Calculated properties

According to r2SCAN+U and HSE06, MgO10V4 in P-1 has a highest polar longitudinal frequency of 1006 cm-1.
At the r2SCAN and HSE06 level, Ag2LaO4 in C2/c shows a highest polar longitudinal frequency of 608 cm-1.
At the r2SCAN+U and HSE06 level, VSF3 in P21/c shows a highest polar longitudinal frequency of 687 cm-1.
At the r2SCAN+U and HSE06 level, BaFe4O12Sb2 in I4/m shows a highest polar longitudinal frequency of 762 cm-1.
At the r2SCAN level, Ga5As3S3 in Pmm2 shows a highest polar longitudinal frequency of 432 cm-1.
According to r2SCAN and r2SCAN+rVV10, AgBi5Se8 in F-43m has a highest polar longitudinal frequency of 183 cm-1.
According to r2SCAN and r2SCAN+rVV10, KAlH4P4O14 in P-1 has a highest polar longitudinal frequency of 3038 cm-1.
At the r2SCAN level, layered perovskite Li2O7SrTa2 in I4/mmm shows a highest polar longitudinal frequency of 838 cm-1.
According to r2SCAN, half-Heusler AuScSn in F-43m has a highest polar longitudinal frequency of 212 cm-1.
According to r2SCAN and r2SCAN+rVV10, ZnC6H2O4N2·2H2O in P-1 has a highest polar longitudinal frequency of 3451 cm-1.
At the r2SCAN and r2SCAN+rVV10 level, Sr2ZnSbP in Cmc21 shows a highest polar longitudinal frequency of 332 cm-1.
According to r2SCAN and r2SCAN+rVV10, orpiment (arsenic trisulfide) has a highest polar longitudinal frequency of 396 cm-1.